Computed values

Task: estimate the PBE0-D3(BJ)/SMD//B3LYP-D4 result for HF-mediated Y–O bond scission in the Y2O3 model cluster YCl2(H2O)-OY(OH)2(H2O) in water (3 further explicit waters, etchant at 1 mol/L, an alternative to the lowest path found, a path on which the metal first binds the new group) (remark: this method missed its lab check; the metal has fewer neighbors than in many solids, so may react far more easily than its film; the metal may hold too few waters; ωB97M-V's barriers on metals are below measured ones; forms with a further bridge, which can be much lower, were left out).
Answer: maximum Gibbs energy rise from the reactants or any minimum to a later transition state at 25 °C 39.4 kJ mol⁻¹

Q: What does LC-ωPBE-D3(BJ)/SMD//B3LYP-D4 give for the silicon nitride wet-etch step in which aqueous HF with H3PO4 breaks the Si-N bond of the model cluster SiF3-N(SiH3)2 (3 further explicit waters, etchant at 1 mol/L, its parts already together, associative path) (remark: this method missed its lab check; ωB97M-V's Si-N barriers are far below those from measured etch rates)?
A: The Gibbs free energy barrier at 25 °C (largest rise from the reactants or any preceding minimum, including off-path minima) is 51.4 kJ mol⁻¹ and the log10 of the Eyring rate constant per bond (s⁻¹) at 25 °C and 1 M preassociated etchant is 3.8.

Task: estimate the PBE0-D3(BJ)/SMD//B3LYP-D4 result for the cleavage of the Si–Ge bond by aqueous HF2⁻ in the SiH(GeH3)(OH)-GeH3 cluster model of SiGe (3 further explicit waters, etchant at 1 mol/L, associative path) (remark: this method missed its lab check; a lower path may exist; ωB97M-V's barriers for Ge and SiGe are far above those from measured etch rates).
Answer: maximum Gibbs energy rise from the reactants or any minimum to a later transition state at 25 °C 59.4 kJ mol⁻¹ and log10 of the Eyring rate constant per bond (s⁻¹) at 25 °C and 1 M etchant 2.4

Task: estimate the LC-ωPBE-D3(BJ)/SMD//B3LYP-D4 result for the B-O bond-breaking reaction in wet etching of borosilicate glass (modeled as a B(OH)2-OSi(OH)3 cluster) by aqueous H3PO4 (2 further explicit waters, etchant at 1 mol/L, an alternative to the lowest path found, associative path) (remark: this method missed its lab check).
Answer: maximum Gibbs energy rise from the reactants or any minimum to a later transition state at 25 °C 62.2 kJ mol⁻¹

Task: estimate the LC-ωPBE-D3(BJ)/SMD//B3LYP-D4 result for acid hydrolysis of the Si–O bond in Si(OH)3-OAl(OH)2(H2O) (aluminum silicate cluster model) with H3O⁺ in aqueous solution (3 further explicit waters, etchant at 1 mol/L, an alternative to the lowest path found, associative path) (remark: this method missed its lab check; the metal has fewer neighbors than in many solids, so may react far more easily than its film; the metal may hold too few waters; forms with a further bridge, which can be much lower, were left out).
Answer: maximum Gibbs energy rise from the reactants or any minimum to a later transition state at 25 °C 79.3 kJ mol⁻¹

Q: What does PBE0-D3(BJ)/SMD//B3LYP-D4 give for Si(GeH3)2F-H + OH⁻ (aqueous Si-H cleavage, SiGe cluster model) (3 further explicit waters, etchant at 1 mol/L, associative path) (remark: this method missed its lab check)?
A: The maximum Gibbs energy rise from the reactants or any minimum to a later transition state at 25 °C is 50.4 kJ mol⁻¹ and the log10 of the Eyring rate constant per bond (s⁻¹) at 25 °C and 1 M etchant is 4.0.

Q: What does PBE0-D3(BJ)/SMD//B3LYP-D4 give for the aqueous cleavage of the Sn-O bond of Sn(CH3)(OH)2-OSn(OH)2CH3 (a cluster model of a tin-oxo resist) by water (helped by NH3) (3 further explicit waters, etchant at 1 mol/L, hydrolysis) (remark: this method missed its lab check; rough, as its top isn't a saddle; the metal has fewer neighbors than in many solids, so may react far more easily than its film; the metal may hold too few waters; ωB97M-V's barriers on metals are below measured ones; forms with a further bridge, which can be much lower, were left out)?
A: The maximum Gibbs energy rise from the reactants or any minimum to a later transition state at 25 °C is 20.3 kJ mol⁻¹ and the log10 of the Eyring rate constant per bond (s⁻¹) at 25 °C and 1 M etchant is 9.2.

Q: What does PBE0-D3(BJ)/SMD//B3LYP-D4 give for the aqueous cleavage of the Al-Sb bond of Al(OH)2(H2O)-SbH2 (a cluster model of AlSb) by OH⁻ (3 further explicit waters, etchant at 1 mol/L, hydrolysis) (remark: this method missed its lab check; the metal has fewer neighbors than in many solids, so may react far more easily than its film; the metal may hold too few waters; ωB97M-V's barriers on metals are below measured ones)?
A: The maximum Gibbs energy rise from the reactants or any minimum to a later transition state at 25 °C is 9.4 kJ mol⁻¹ and the log10 of the Eyring rate constant per bond (s⁻¹) at 25 °C and 1 M etchant is 11.1.

Q: What does r²SCAN-D4/SMD//B3LYP-D4 give for the aqueous cleavage of the In-P bond of InCl2(H2O)-PH2 (a cluster model of InP) by H3PO4 (3 further explicit waters, etchant at 1 mol/L, a path on which the metal first binds the new group) (remark: this method missed its lab check; the metal has fewer neighbors than in many solids, so may react far more easily than its film; the metal may hold too few waters; ωB97M-V's barriers on metals are below measured ones)?
A: The maximum Gibbs energy rise from the reactants or any minimum to a later transition state at 25 °C is 48.0 kJ mol⁻¹ and the log10 of the Eyring rate constant per bond (s⁻¹) at 25 °C and 1 M etchant is 4.4.

Task: estimate the PBE0-D3(BJ)/SMD//B3LYP-D4 result for the aqueous oxidation of the Si-Si bond of Si(GeH3)2(OH)-SiH3 (a cluster model of SiGe) by peracetic acid (3 further explicit waters, etchant at 1 mol/L, an alternative to the lowest path found, multistep oxidation) (remark: this method missed its lab check).
Answer: maximum Gibbs energy rise from the reactants or any minimum to a later transition state at 25 °C 78.6 kJ mol⁻¹

Task: estimate the PBE0-D3(BJ)/SMD//B3LYP-D4 result for the aqueous cleavage of the Si-O bond of Si(OH)2-O in the ring Si(OH)2O(SiH2O)4 (a cluster model of SiO2) by HF (3 further explicit waters, etchant at 1 mol/L, associative path) (remark: this method missed its lab check).
Answer: maximum Gibbs energy rise from the reactants or any minimum to a later transition state at 25 °C 50.8 kJ mol⁻¹ and log10 of the Eyring rate constant per bond (s⁻¹) at 25 °C and 1 M etchant 3.9

Q: What does r²SCAN-D4/SMD//B3LYP-D4 give for the cleavage of the Si–O bond by aqueous H2F3⁻ in the Si(OSiH3)2F-OSiH3 cluster model of SiO2 (3 further explicit waters, etchant at 1 mol/L, associative path) (remark: this method missed its lab check)?
A: The maximum Gibbs energy rise from the reactants or any minimum to a later transition state at 25 °C is 44.8 kJ mol⁻¹ and the log10 of the Eyring rate constant per bond (s⁻¹) at 25 °C and 1 M etchant is 4.9.